Simulation summary

| Compound | System | Functional | Remark | Result |
|---|---|---|---|---|
| aqueous-phase hydrolysis of the W-O linkage by H3O⁺ in the WO2(OH)-OWO2OH cluster representing WO3 | 6 further explicit waters, etchant at 1 mol/L, hydrolysis | r2SCAN-D4/SMD//B3LYP-D4 | this method missed its lab check; the change with temperature is unreliable; the metal has fewer neighbors than in many solids, so may react far more easily than its film; the metal may hold too few waters; ωB97M-V's barriers on metals are below measured ones; forms with a further bridge, which can be much lower, were left out | log10 of the Eyring rate constant per bond (s⁻¹) at 80 °C and 1 M etchant 4.8; log10 of the Eyring rate constant per bond (s⁻¹) at 160 °C and 1 M etchant 6.3 |
| Ge–Si bond oxidation by H2O2 in aqueous solution for the Ge(OSiH3)(SiH3)2-SiH3 cluster model of SiGe beneath its native oxide | 3 further explicit waters, etchant at 1 mol/L, multistep oxidation | PBE0-D3(BJ)/SMD//B3LYP-D4 | this method missed its lab check; the change with temperature is unreliable; ωB97M-V's barriers for Ge and SiGe are far above those from measured etch rates | log10 of the Eyring rate constant per bond (s⁻¹) at 80 °C and 1 M etchant -3.0 |
| aqueous-phase Si–N bond cleavage by H2O in the silicon nitride model cluster SiF3-N(SiH3)2 | 1 further explicit water, in pure water, associative path | DLPNO-CCSD(T)/CBS//B3LYP-D4 plus ωB97M-V/SMD solvation | this method missed its lab check; the change with temperature is unreliable; ωB97M-V's Si-N barriers are far below those from measured etch rates | log10 of the pseudo-first-order Eyring rate constant per bond in s⁻¹ at 80 °C in pure water 0.0; log10 of the pseudo-first-order Eyring rate constant per bond in s⁻¹ at 160 °C in pure water 0.8 |
| Si–Ge bond cleavage in Si(GeH3)(OH)F-GeH3 (a cluster model of SiGe) by OH⁻ in aqueous solution | 3 further explicit waters, etchant at 1 mol/L, associative path | PBE0-D3(BJ)/SMD//B3LYP-D4 | this method missed its lab check; the change with temperature is unreliable; ωB97M-V's barriers for Ge and SiGe are far above those from measured etch rates | log10 of the Eyring rate constant per bond (s⁻¹) at 80 °C and 1 M etchant 6.3 |
| the aqueous cleavage of the Si-N bond of SiF3-NHSiF3 (a cluster model of silicon nitride) by water | 3 further explicit waters, in pure water, associative path | ωB97M-V/C-PCM//B3LYP-D4 | this method missed its lab check; the change with temperature is unreliable; ωB97M-V's Si-N barriers are far below those from measured etch rates | log10 of the pseudo-first-order Eyring rate constant per bond in s⁻¹ at 80 °C in pure water 7.8; log10 of the pseudo-first-order Eyring rate constant per bond in s⁻¹ at 160 °C in pure water 7.1 |
| aqueous Ge–H oxidation of Ge, modeled by the cluster GeH2(GeH3)-H, with ClO⁻ as the oxidizing agent | 3 further explicit waters, etchant at 1 mol/L, one-step oxidation | LC-ωPBE-D3(BJ)/SMD//B3LYP-D4 | this method missed its lab check; the change with temperature is unreliable; B3LYP-D4 and ωB97M-V disagree, so the saddle may be misplaced; only the oxidant's O transfer was searched, and its Cl transfer may be much faster; ωB97M-V's barriers for Ge and SiGe are far above those from measured etch rates | log10 of the Eyring rate constant per bond (s⁻¹) at 80 °C and 1 M etchant -12.1 |
| the aqueous oxidation of the Si-Si bond of SiF3-SiH2PH2 (a cluster model of phosphorus-doped silicon) by HO2⁻ | 3 further explicit waters, etchant at 1 mol/L, multistep oxidation | DLPNO-CCSD(T)/CBS//B3LYP-D4 plus ωB97M-V/SMD solvation | this method missed its lab check; the change with temperature is unreliable | log10 of the Eyring rate constant per bond (s⁻¹) at 80 °C and 1 M etchant 8.7 |
| Si–H bond-breaking reaction of SiH(OH)2-H with HF in water | 3 further explicit waters, etchant at 1 mol/L, associative path | PBE0-D3(BJ)/SMD//B3LYP-D4 | this method missed its lab check; the change with temperature is unreliable | log10 of the Eyring rate constant per bond (s⁻¹) at 80 °C and 1 M etchant 2.6 |
| Sc–O bond cleavage in ScCl2(H2O)-OSc(OH)2(H2O) (a cluster model of Sc2O3) by HF2⁻ in aqueous solution | 3 further explicit waters, etchant at 1 mol/L, a path on which the metal first binds the new group | r2SCAN-D4/SMD//B3LYP-D4 | this method missed its lab check; the change with temperature is unreliable; the metal has fewer neighbors than in many solids, so may react far more easily than its film; the metal may hold too few waters; ωB97M-V's barriers on metals are below measured ones; forms with a further bridge, which can be much lower, were left out | log10 of the Eyring rate constant per bond (s⁻¹) at 80 °C and 1 M etchant 5.7 |
| aqueous-phase reaction of H2O with Si(SiH3)(OH)2-SiH3 (Si cluster model) that breaks the Si-Si bond | 6 further explicit waters, in pure water, associative path | PBE0-D3(BJ)/SMD//B3LYP-D4 | this method missed its lab check; the change with temperature is unreliable | log10 of the pseudo-first-order Eyring rate constant per bond in s⁻¹ at 80 °C in pure water 0.1; log10 of the pseudo-first-order Eyring rate constant per bond in s⁻¹ at 160 °C in pure water 0.6 |
| Si-O bond breaking in SiH(CH3)2-OSiH3 by water attack aided by H3PO4 in water, as a cluster model of a silylated oxide or low-k film | 3 further explicit waters, etchant at 1 mol/L, associative path | LC-ωPBE-D3(BJ)/SMD//B3LYP-D4 | this method missed its lab check; the change with temperature is unreliable | log10 of the Eyring rate constant per bond (s⁻¹) at 80 °C and 1 M etchant -2.3; log10 of the Eyring rate constant per bond (s⁻¹) at 160 °C and 1 M etchant -1.3 |
| the aqueous cleavage of the In-As bond of In(OH)2(H2O)-AsH2 (a cluster model of InAs) by acid hydrolysis with H3O⁺ | 3 further explicit waters, etchant at 1 mol/L, hydrolysis | LC-ωPBE-D3(BJ)/SMD//B3LYP-D4 | this method missed its lab check; the change with temperature is unreliable; the metal has fewer neighbors than in many solids, so may react far more easily than its film; the metal may hold too few waters; ωB97M-V's barriers on metals are below measured ones | log10 of the Eyring rate constant per bond (s⁻¹) at 80 °C and 1 M etchant 1.0 |